r2SCAN+rVV10 run on SiO₂ (amorphous, surface OH: 4.1 nm⁻²), band of the O-H stretch of weakly hydrogen-bonded OH bonded to Si (one mode per cell) at the reacting site before the step O-H* + (O)2MoCl3* → (O)3MoCl2* + HCl (earlier: MoCl5 binds at O-H and loses Cl as HCl, then the grafted group loses Cl as HCl to another O-H), computational cell 1.5 nm² in area (remark: such values missed their lab check in r2SCAN+rVV10; one small patch, and a learned potential made the glass; noisy force constants) finished: harmonic frequency ω = 3775 cm-1, harmonic vibrational frequency upon H-to-D isotopic substitution = 2748 cm-1